DFT results

We ran DFT-HSE06 on strontium nitride hydride in R-3m and found that its volume is 20 Å³/atom.